Calculated properties

AgScI4 (P2/m) by HSE06 hybrid DFT => calculated direct band gap 1.87 eV, calculated SOC-corrected band gap 1.78 eV, calculated smallest same-k valence-to-conduction gap with SOC 1.78 eV
Ho₂O₂(CN₂) (P3̄m1, #164) by r2SCAN meta-GGA => EFG tensor eigenvalue V_zz for N 1.53 ×10²¹ V/m², quadrupole asymmetry parameter for nitrogen 0.00, N NQCC (absolute value) 0.755 MHz, highest ν_NQR(N) 0.567 MHz
C9H8BrN3O (P-1) by r2SCAN+rVV10 => Br NQCC (absolute value) 551 MHz, highest ν_NQR(Br) 276 MHz
Ru₅PdGa₆ (Immm, #71) by r2SCAN meta-GGA => ε′(633 nm) 4.9, imaginary part of the dielectric constant at a wavelength of 633 nm 11
Ba₂CrTe₃ (Pnma, #62) by HSE06 hybrid DFT => calculated direct band gap 0.85 eV
Sc₇NCl₁₂ (R3̄, #148) by r2SCAN meta-GGA => elastic constant C11 66.1 GPa, elastic constant C12 16.2 GPa, elastic constant C13 16.9 GPa, elastic constant C33 72.8 GPa, elastic constant C44 26.3 GPa, elastic constant C14 2.8 GPa
Ba₂PbTe₃ (Immm, #71) by r2SCAN+rVV10 shifted to the HSE06 gap => RI at 589 nm (along a) 3.19, refractive index for 589 nm light polarised parallel to the b-axis 4.27, refractive index n_c at 589 nm 3.07
LiFe₅O₈ (P4₃32, #212) by r2SCAN+U => formation enthalpy -1.8 eV per atom
Hf5ZrFe6 (Cmmm) by r2SCAN meta-GGA => distance between the nearest hafnium and iron atoms 2.71 Å, distance between the nearest zirconium and iron atoms 2.72 Å
Sr₂Bi₂S₅ (P3̄m1, #164) by r2SCAN shifted to the HSE06 gap with spin–orbit coupling => RI at 589 nm (polarization ⊥ c) 3.76, refractive index n_c at 589 nm 3.10
Rb₃BrCl₂ (Immm, #71) by r2SCAN+rVV10 => Bader partial charge averaged over Rb sites 0.85 e, Bader partial charge averaged over Br sites -0.83 e, Bader partial charge averaged over Cl sites -0.86 e
PtAuF6 (C2/c) by r2SCAN meta-GGA => calculated direct band gap 0.48 eV, calculated SOC-corrected band gap 0.45 eV